First-principles data

According to rev-vdW-DF2, the reaction Ni(EtCp)2* → Ni(EtCp)* + (EtCp)* on Al-terminated Ni2Al3(10-11) (remark: this method missed its lab check; DFT didn't follow the whole path; the saddle is mainly another motion than the bond's breaking) has an activation barrier relative to the adsorbed reactant of 0.87 eV and a transition-state energy referenced to the vapor-phase reactant of -1.22 eV.
According to optB88-vdW//rev-vdW-DF2, the reaction Ru(acac)3* → Ru(acac)2* + acac* on Al-terminated RuAl(100) precovered with 14.9 Al per nm² (1.61 nm² cell, acac: acetylacetonate) (remark: the same calculation in rev-vdW-DF2 missed its lab check on clean surfaces' barriers; the layer is metastable) has an activation barrier relative to the adsorbed reactant of 0.34 eV and a transition-state energy referenced to the vapor-phase reactant of -3.92 eV.
At the r2SCAN+rVV10//rev-vdW-DF2 level, (CH3)2NNH2(a) → N(CH3)2(a) + NH2(a) on Ir(111) precovered with 2.9 × 10¹⁴ PF3/cm² (slab cell with a surface area of 1.03 nm²) (remark: the same calculation in rev-vdW-DF2 missed its lab check on clean surfaces' barriers) shows an activation barrier relative to the adsorbed reactant of 0.34 eV and a ΔΔE_TS (covered − clean, each vs. gas phase) of -0.02 eV.
According to rev-vdW-DF2, decomposition of surface-bound CO into carbon and O adatoms on Rh(100) (remark: this method missed its lab check) has an activation barrier relative to the adsorbed reactant of 2.00 eV and a transition-state energy referenced to the vapor-phase reactant of -0.12 eV.
At the rev-vdW-DF2 level, the reaction CH3OH* → CH3* + OH* on Mo(110) precovered with 1.7 C6H6 per nm² (1.75 nm² cell) (remark: this method missed its lab check on clean surfaces' barriers; the program warned about an electronic state) shows an activation barrier relative to the adsorbed reactant of 0.97 eV and an activation energy of the reverse reaction from the separately adsorbed products of 2.83 eV.
According to r2SCAN+rVV10//rev-vdW-DF2, the reaction CH3N(CH3)CH2CH2NCH2* → CH3N(CH3)CH2CH2N* + CH2* on Co/Si-terminated CoSi2(110) (remark: the same calculation in rev-vdW-DF2 missed its lab check) has an activation barrier relative to the adsorbed reactant of 0.76 eV and a transition-state energy referenced to the vapor-phase reactant of -2.21 eV.
According to r2SCAN+rVV10//rev-vdW-DF2, the reaction AlI3* → AlI2* + I* on Al/Ni-terminated NiAl(110) precovered with 3.2 CH2CHCH2 per nm² (0.94 nm² cell) (remark: the same calculation in rev-vdW-DF2 missed its lab check on clean surfaces' barriers; the layer rearranges into a higher form than its reference, and a lower one may exist; the surface itself rearranges) has an activation barrier relative to the adsorbed reactant of 0.43 eV.
According to optB88-vdW//rev-vdW-DF2, the reaction CHCCHCHO* → CCHCHO* + CH* on Pt(111) (remark: the same calculation in rev-vdW-DF2 missed its lab check; the saddle has no imaginary mode on a rigid slab) has an activation barrier relative to the adsorbed reactant of 1.13 eV.
According to RPBE//rev-vdW-DF2, the reaction Ru(acac)3* → Ru(acac)2* + acac* on Ru(10-15) precovered with 5.9 NH per nm² (1.69 nm² cell, acac: acetylacetonate) (remark: the layer rearranges into a higher form than its reference, and a lower one may exist; the search may have missed a lower arrangement of the layer; the reactant is unbound in this method, so this means little) has an activation barrier relative to the adsorbed reactant of 0.28 eV.
At the RPBE//rev-vdW-DF2 level, the reaction Hf(N(CH3)2)(NH2)* → Hf(NH2)* + N(CH3)2* on Hf/N-terminated HfN(100) shows an activation barrier relative to the adsorbed reactant of 1.67 eV.
At the rev-vdW-DF2 level, N(CH3)2* dissociation into CH3NCH2* and H* on Si-terminated Mo3Si(110) with 8.9 preadsorbed C atoms per nm² (slab cell with a surface area of 1.35 nm²) (remark: this method missed its lab check on clean surfaces' barriers; the surface itself rearranges; the barrier may be too high, as the path starts above the reactants' lowest state; the layer rearranges into a higher form than its reference, and a lower one may exist; may include a further rebuilding of the surface) shows an activation barrier relative to the adsorbed reactant of 1.46 eV and an activation energy of the reverse reaction from the separately adsorbed products of 0.94 eV.
According to RPBE//rev-vdW-DF2, the reaction SiH2I2* → SiHI2* + H* on Si-terminated C54-TiSi2(111) precovered with 4.4 CH3CH(CH3)O per nm² (1.36 nm² cell) (remark: the surface itself rearranges; the layer rearranges into a lower form than its reference; an adsorbed state may be short-lived; the layer has a lower arrangement that the search missed; counts from the reactant's rearranged layer; the top may be too high, as its layer is in a higher form than the reactant's; the search may have missed a lower arrangement of the layer; the reactant is unbound in this method, so this means little) has an activation barrier relative to the adsorbed reactant of 3.55 eV.
At the r2SCAN+rVV10//rev-vdW-DF2 level, CH2OH* → CHOH* + H* on θ-CuAl2(101) (Al/Cu-terminated) (remark: the same calculation in rev-vdW-DF2 missed its lab check) shows an activation barrier relative to the adsorbed reactant of 1.29 eV.
According to RPBE//rev-vdW-DF2, the reaction Al(dmap)I* → Al(dmap)* + I* on Al/Cu-terminated η2-CuAl(001) (axes b < c < a) (dmap: 1-dimethylamino-2-propoxide) (remark: the saddle has no imaginary mode on a rigid slab) has an activation barrier relative to the adsorbed reactant of 0.28 eV.
At the RPBE//rev-vdW-DF2 level, the dissociation of CH3CH2CH2CH* into CH3CH2CH2C* and H* on Si-terminated hexagonal MoSi2(10-11) shows an activation barrier relative to the adsorbed reactant of 1.07 eV.
According to RPBE//rev-vdW-DF2, dissociation of adsorbed AlH(CH3O) into Al(CH3O)* and H* on Al-terminated ZrAl3(110) (D0₂₃ structure) has an activation barrier relative to the adsorbed reactant of 0.62 eV.